Computed values

Crystal & Symmetry & System & Method & Remark & Result \\
\hline
Bi4Ge3O12 & I-43d & wavelength: 248, thickness: 2000, diameter: 80, bias: 5, gap: HSE06, bands: hse06 & a photodiode's simulation (drift-diffusion, with HSE06's gap and carriers and r2SCAN's spectrum) & - & photodiode 3 dB bandwidth 0.94 GHz; quantum efficiency η at λ = 248 nm 100 %; bandwidth-efficiency product 0.94 GHz; J$_{sat}$ 118.4 A/cm² \\
zircon-type hafnium(IV) silicate & - & wavelength: 150, thickness: 2000, diameter: 80, bias: 5, gap: HSE06, bands: semilocal & a photodiode's simulation (drift-diffusion, with HSE06's gap and AMSET on r2SCAN's bands) & - & photodiode 3 dB bandwidth 0.97 GHz; quantum efficiency η at λ = 150 nm 100 %; bandwidth-efficiency product 0.97 GHz; J$_{sat}$ 117.7 A/cm² \\
ScGaN2 & Pna21 & - & a photodiode's simulation (drift-diffusion, with HSE06's gap and AMSET on r2SCAN's bands) & - & photodiode 3 dB bandwidth 3.34 GHz; bandwidth-efficiency product 3.34 GHz; J$_{sat}$ 328.2 A/cm²; quantum efficiency η at λ = 248 nm 100 % \\
BiSbS3 & Pnma & wavelength: 980, thickness: 1500, diameter: 30, bias: 3, gap: HSE06, bands: hse06, hole mobility: 5.2 & a photodiode's simulation (drift-diffusion from r2SCAN and HSE06, with an input set by hand) & with an input set by hand; for evenly absorbed light, since the calculation absorbs none & photodiode 3 dB bandwidth 0.57 GHz; J$_{sat}$ 619.7 A/cm² \\